Relaxed structures from a DFT study of the recoil ejection of F from the surface of GaN(10-10), with one F on each top Ga and one H on each top N

They can include metastable forms, forms that only their symmetry keeps from distorting, and reference structures, such as a clean host or a free molecule. Many lattices were held, and may come from another functional. Learned potentials proposed many of the starting structures, and made any amorphous part.

A slab (12 F, 48 Ga, 12 H and 48 N atoms), relaxed in r2SCAN with the first 60 atoms held:
120
Lattice="10.8451 0 0 -4.9375 9.0948 0 0 0 26.3" pbc="T T F"
F 1.775 0.061 2
F 4.566 1.577 2.001
F 7.358 3.093 2.001
F -0.695 4.609 2
F 2.098 6.124 2
F 4.89 7.641 2
H 8.356 1.256 2.646
H 0.303 2.772 2.646
H 3.095 4.287 2.646
H 5.887 5.803 2.646
H -2.166 7.319 2.646
H 0.626 8.835 2.646
Ga 1.409 0.735 3.594
N 8.537 0.923 3.599
Ga 4.201 2.25 3.594
N 0.484 2.439 3.599
Ga 6.993 3.766 3.594
N 3.276 3.954 3.599
Ga -1.06 5.282 3.594
N 6.068 5.47 3.599
Ga 1.732 6.798 3.594
N -1.985 6.986 3.599
Ga 4.524 8.314 3.594
N 0.807 8.502 3.599
Ga 6.811 0.772 4.478
N 3.098 0.953 4.52
Ga -1.242 2.288 4.478
N 5.89 2.469 4.52
Ga 1.55 3.803 4.478
N -2.163 3.984 4.52
Ga 4.343 5.319 4.478
N 0.629 5.5 4.52
Ga -3.711 6.835 4.478
N 3.421 7.016 4.52
Ga -0.918 8.351 4.478
N -4.632 8.532 4.52
Ga 0 0 6.345
N 7.122 0.199 6.311
Ga 2.792 1.516 6.345
N -0.931 1.714 6.311
Ga 5.585 3.031 6.345
N 1.862 3.23 6.311
Ga -2.469 4.547 6.345
N 4.654 4.746 6.312
Ga 0.324 6.063 6.345
N -3.399 6.262 6.311
Ga 3.116 7.579 6.345
N -0.607 7.777 6.311
Ga 5.423 0 7.237
Ga 8.214 1.516 7.238
Ga 0.162 3.032 7.237
Ga 2.954 4.548 7.237
Ga 5.746 6.063 7.238
Ga -2.307 7.579 7.237
N 1.7 0.198 7.264
N 4.492 1.714 7.264
N 7.284 3.23 7.265
N -0.769 4.745 7.264
N 2.023 6.261 7.264
N 4.816 7.777 7.264
Ga 1.396 0.757 9.107
N 8.519 0.956 9.079
Ga 4.189 2.273 9.107
N 0.466 2.472 9.078
Ga 6.981 3.789 9.108
N 3.258 3.988 9.078
Ga -1.072 5.304 9.107
N 6.05 5.504 9.079
Ga 1.72 6.82 9.107
N -2.003 7.02 9.078
Ga 4.512 8.336 9.107
N 0.789 8.535 9.078
Ga 6.821 0.753 10.007
N 3.097 0.955 10.038
Ga -1.232 2.269 10.007
N 5.889 2.47 10.039
Ga 1.56 3.785 10.007
N -2.164 3.986 10.039
Ga 4.352 5.301 10.007
N 0.628 5.502 10.038
Ga -3.701 6.817 10.007
N 3.42 7.018 10.038
Ga -0.908 8.332 10.007
N -4.633 8.534 10.038
N 7.124 0.195 11.836
N -0.929 1.71 11.836
N 1.864 3.226 11.836
N 4.656 4.742 11.836
N -3.397 6.258 11.836
N -0.605 7.774 11.836
Ga -0.006 0.01 11.874
Ga 2.786 1.526 11.874
Ga 5.578 3.042 11.874
Ga -2.475 4.558 11.874
Ga 0.317 6.074 11.874
Ga 3.11 7.589 11.874
N 1.717 0.167 12.761
Ga 8.226 1.494 12.763
N 4.509 1.683 12.762
Ga 0.173 3.01 12.763
N 7.301 3.198 12.761
Ga 2.965 4.526 12.763
N -0.752 4.714 12.762
Ga 5.757 6.041 12.763
N 2.04 6.23 12.762
Ga -2.295 7.557 12.763
N 4.832 7.746 12.762
Ga 0.497 9.073 12.763
H 1.527 0.517 13.711
H 4.319 2.032 13.711
H 7.111 3.548 13.711
H -0.942 5.064 13.712
H 1.85 6.58 13.711
H 4.643 8.096 13.711
F 8.605 0.804 14.362
F 0.552 2.319 14.362
F 3.344 3.835 14.362
F 6.137 5.352 14.362
F -1.916 6.868 14.362
F 0.876 8.384 14.362

A slab (12 F, 48 Ga, 12 H and 48 N atoms), relaxed in PBEsol with the first 60 atoms held:
120
Lattice="10.8451 0 0 -4.9375 9.0948 0 0 0 26.4" pbc="T T F"
F 1.775 0.061 2
F 4.566 1.577 2.001
F 7.358 3.093 2.001
F -0.695 4.609 2
F 2.098 6.124 2
F 4.89 7.641 2
H 8.356 1.256 2.646
H 0.303 2.772 2.646
H 3.095 4.287 2.646
H 5.887 5.803 2.646
H -2.166 7.319 2.646
H 0.626 8.835 2.646
Ga 1.409 0.735 3.594
N 8.537 0.923 3.599
Ga 4.201 2.25 3.594
N 0.484 2.439 3.599
Ga 6.993 3.766 3.594
N 3.276 3.954 3.599
Ga -1.06 5.282 3.594
N 6.068 5.47 3.599
Ga 1.732 6.798 3.594
N -1.985 6.986 3.599
Ga 4.524 8.314 3.594
N 0.807 8.502 3.599
Ga 6.811 0.772 4.478
N 3.098 0.953 4.52
Ga -1.242 2.288 4.478
N 5.89 2.469 4.52
Ga 1.55 3.803 4.478
N -2.163 3.984 4.52
Ga 4.343 5.319 4.478
N 0.629 5.5 4.52
Ga -3.711 6.835 4.478
N 3.421 7.016 4.52
Ga -0.918 8.351 4.478
N -4.632 8.532 4.52
Ga 0 0 6.345
N 7.122 0.199 6.311
Ga 2.792 1.516 6.345
N -0.931 1.714 6.311
Ga 5.585 3.031 6.345
N 1.862 3.23 6.311
Ga -2.469 4.547 6.345
N 4.654 4.746 6.312
Ga 0.324 6.063 6.345
N -3.399 6.262 6.311
Ga 3.116 7.579 6.345
N -0.607 7.777 6.311
Ga 5.423 0 7.237
Ga 8.214 1.516 7.238
Ga 0.162 3.032 7.237
Ga 2.954 4.548 7.237
Ga 5.746 6.063 7.238
Ga -2.307 7.579 7.237
N 1.7 0.198 7.264
N 4.492 1.714 7.264
N 7.284 3.23 7.265
N -0.769 4.745 7.264
N 2.023 6.261 7.264
N 4.816 7.777 7.264
Ga 1.397 0.756 9.105
N 8.519 0.955 9.077
Ga 4.189 2.272 9.105
N 0.466 2.471 9.077
Ga 6.981 3.788 9.106
N 3.258 3.987 9.077
Ga -1.072 5.304 9.105
N 6.05 5.503 9.077
Ga 1.72 6.819 9.105
N -2.003 7.018 9.077
Ga 4.512 8.335 9.105
N 0.789 8.534 9.077
Ga 6.82 0.755 10.004
N 3.097 0.954 10.037
Ga -1.233 2.271 10.004
N 5.889 2.47 10.037
Ga 1.559 3.787 10.004
N -2.164 3.986 10.037
Ga 4.351 5.303 10.004
N 0.628 5.502 10.037
Ga -3.702 6.819 10.004
N 3.42 7.018 10.037
Ga -0.909 8.334 10.004
N -4.633 8.533 10.037
N 7.125 0.194 11.834
N -0.928 1.71 11.834
N 1.864 3.226 11.834
N 4.656 4.741 11.835
N -3.397 6.257 11.835
N -0.605 7.773 11.834
Ga -0.006 0.011 11.872
Ga 2.786 1.527 11.872
Ga 5.578 3.042 11.872
Ga -2.475 4.558 11.872
Ga 0.317 6.074 11.872
Ga 3.109 7.59 11.872
N 1.717 0.166 12.758
Ga 8.226 1.494 12.762
N 4.509 1.681 12.759
Ga 0.173 3.01 12.762
N 7.302 3.197 12.759
Ga 2.965 4.526 12.762
N -0.751 4.713 12.759
Ga 5.758 6.042 12.762
N 2.041 6.229 12.759
Ga -2.295 7.558 12.762
N 4.833 7.745 12.759
Ga 0.497 9.073 12.762
H 1.525 0.52 13.716
H 4.317 2.036 13.717
H 7.109 3.552 13.717
H -0.944 5.068 13.717
H 1.848 6.583 13.717
H 4.641 8.099 13.716
F 8.606 0.802 14.361
F 0.553 2.317 14.361
F 3.345 3.833 14.361
F 6.138 5.349 14.361
F -1.915 6.866 14.361
F 0.877 8.382 14.361

A slab (12 F, 48 Ga, 12 H and 48 N atoms), relaxed in RPBE with the first 60 atoms held:
120
Lattice="10.8451 0 0 -4.9375 9.0948 0 0 0 26.4" pbc="T T F"
F 1.775 0.061 2
F 4.566 1.577 2.001
F 7.358 3.093 2.001
F -0.695 4.609 2
F 2.098 6.124 2
F 4.89 7.641 2
H 8.356 1.256 2.646
H 0.303 2.772 2.646
H 3.095 4.287 2.646
H 5.887 5.803 2.646
H -2.166 7.319 2.646
H 0.626 8.835 2.646
Ga 1.409 0.735 3.594
N 8.537 0.923 3.599
Ga 4.201 2.25 3.594
N 0.484 2.439 3.599
Ga 6.993 3.766 3.594
N 3.276 3.954 3.599
Ga -1.06 5.282 3.594
N 6.068 5.47 3.599
Ga 1.732 6.798 3.594
N -1.985 6.986 3.599
Ga 4.524 8.314 3.594
N 0.807 8.502 3.599
Ga 6.811 0.772 4.478
N 3.098 0.953 4.52
Ga -1.242 2.288 4.478
N 5.89 2.469 4.52
Ga 1.55 3.803 4.478
N -2.163 3.984 4.52
Ga 4.343 5.319 4.478
N 0.629 5.5 4.52
Ga -3.711 6.835 4.478
N 3.421 7.016 4.52
Ga -0.918 8.351 4.478
N -4.632 8.532 4.52
Ga 0 0 6.345
N 7.122 0.199 6.311
Ga 2.792 1.516 6.345
N -0.931 1.714 6.311
Ga 5.585 3.031 6.345
N 1.862 3.23 6.311
Ga -2.469 4.547 6.345
N 4.654 4.746 6.312
Ga 0.324 6.063 6.345
N -3.399 6.262 6.311
Ga 3.116 7.579 6.345
N -0.607 7.777 6.311
Ga 5.423 0 7.237
Ga 8.214 1.516 7.238
Ga 0.162 3.032 7.237
Ga 2.954 4.548 7.237
Ga 5.746 6.063 7.238
Ga -2.307 7.579 7.237
N 1.7 0.198 7.264
N 4.492 1.714 7.264
N 7.284 3.23 7.265
N -0.769 4.745 7.264
N 2.023 6.261 7.264
N 4.816 7.777 7.264
Ga 1.402 0.747 9.147
N 8.518 0.957 9.114
Ga 4.194 2.263 9.148
N 0.465 2.473 9.114
Ga 6.986 3.779 9.148
N 3.257 3.989 9.114
Ga -1.067 5.294 9.148
N 6.049 5.505 9.114
Ga 1.726 6.81 9.147
N -2.004 7.02 9.114
Ga 4.518 8.326 9.147
N 0.789 8.536 9.114
Ga 6.826 0.744 10.086
N 3.097 0.955 10.121
Ga -1.226 2.26 10.086
N 5.889 2.471 10.121
Ga 1.566 3.775 10.086
N -2.164 3.987 10.121
Ga 4.358 5.291 10.086
N 0.628 5.502 10.121
Ga -3.695 6.807 10.086
N 3.42 7.018 10.121
Ga -0.903 8.323 10.086
N -4.633 8.534 10.121
Ga -0.002 0.004 11.987
N 7.123 0.198 11.955
Ga 2.79 1.519 11.987
N -0.93 1.714 11.955
Ga 5.582 3.035 11.987
N 1.862 3.23 11.954
Ga -2.47 4.551 11.987
N 4.654 4.746 11.955
Ga 0.322 6.067 11.987
N -3.399 6.262 11.955
Ga 3.114 7.583 11.987
N -0.607 7.777 11.954
N 1.717 0.168 12.914
Ga 8.232 1.485 12.936
N 4.509 1.683 12.914
Ga 0.179 3 12.936
N 7.301 3.199 12.914
Ga 2.971 4.516 12.936
N -0.752 4.715 12.914
Ga 5.763 6.032 12.936
N 2.04 6.231 12.914
Ga -2.29 7.548 12.936
N 4.832 7.747 12.914
Ga 0.502 9.064 12.936
H 1.524 0.522 13.865
H 4.316 2.037 13.865
H 7.109 3.553 13.865
H -0.944 5.069 13.865
H 1.848 6.585 13.865
H 4.64 8.101 13.865
F 8.592 0.824 14.579
F 0.539 2.34 14.578
F 3.33 3.856 14.579
F 6.123 5.372 14.579
F -1.93 6.887 14.579
F 0.862 8.403 14.579
